Computed values

Formula & Space group & System & Functional & Strain along the (0001) plane normal [%] \\
\hline
SiP & R-3m & +2% biaxial strain in the (0001) plane & r²SCAN+D3(BJ) & -0.951 \\